r2SCAN meta-GGA gives vacancy-mediated migration of Zn in C1 Mo2 (Pbcn) (substituting for Mo, with an Mo vacancy partner, cell setting a < c < b) (remark: not checked against measurements) a solute–vacancy binding enthalpy at 0 K (positive when the pair is bound) of 0.20 eV.